Calculated properties

In5Te2Se2S in R3m / optB88-vdW (remark: doubtful: it includes the strain energy of another functional's geometry) / formation energy: -0.41 eV/atom
LaLuO3 in P3m1 / MACE-MPA-0+D3(BJ) (machine-learned potential) / formation energy: -3.71 eV/atom
Ti2FeIr in P4/mmm / DFT (PBEsol) / formation energy: -0.66 eV/atom
SrMgPdSi2 in I-4m2 / r2SCAN+rVV10 / formation energy: -0.59 eV/atom
AuCuGe4P4 in P2/c / hybrid DFT (HSE06) (remark: doubtful: it includes the strain energy of another functional's geometry) / formation energy: 0.19 eV/atom
TiC2O6 in P21/c / DFT-LDA (remark: doubtful: it includes the strain energy of another functional's geometry) / formation energy: -2.13 eV/atom
HfOsAs in P-62m / DFT (r2SCAN) / formation energy: -0.63 eV/atom
Sc3CoAg2 in Cmmm / DFT (PBEsol) / formation energy: -0.31 eV/atom
ZrRhAs in Pnma / DFT (r2SCAN) / formation energy: -1.17 eV/atom
Nb2Al3Pt3 in Pmmn / BEEF-vdW / formation energy: -0.55 eV/atom
Ti3ZnAl in Cmcm / hybrid DFT (HSE06) (remark: doubtful: it includes the strain energy of another functional's geometry) / formation energy: -0.24 eV/atom
Na3Bi in P-3c1 / PET-OMat-S (machine-learned potential) / formation energy: -0.37 eV/atom [expt.: Na3Bi (P63/mmc): formation enthalpy -190.5 kJ/mol]